Computed values

crystal  symmetry  case  method  electron-phonon coupling λ
orthorhombic Mg2ZrIn3  #65  -  linear response in r2SCAN  0.238
hexagonal Sc2InS  #194  -  linear response in r2SCAN  0.34
cubic RhSi2  #225  -  linear response in PBEsol  0.75
hexagonal Ti3C2As  #194  -  linear response in r2SCAN  0.85
rhombohedral Sc5Zr3N8  #166  -  linear response in r2SCAN  0.37
orthorhombic ZnSc6S4  #63  -  linear response in r2SCAN  0.41
hexagonal Ti4AlC3  #194  -  linear response in r2SCAN  0.15
rhombohedral ZrVC2  #166  -  linear response in r2SCAN  0.889
monoclinic SrMg3Ga  #11  -  linear response in r2SCAN  0.33
hexagonal YMgIn  #194  -  linear response in r2SCAN  0.12
tetragonal CdSc8S4  #87  -  linear response in PBEsol  0.39
tetragonal Zr2Cd3  #139  spin-orbit: if heavy  linear response in r2SCAN  0.68
orthorhombic Ti4GeN2  #63  -  linear response in PBEsol  0.30
tetragonal SrGa3Ge  #107  -  linear response in r2SCAN  0.49
Nb2C  Pnma  -  linear response in r2SCAN  0.17
ZrTi3As4  P3m1  -  linear response in PBEsol  0.177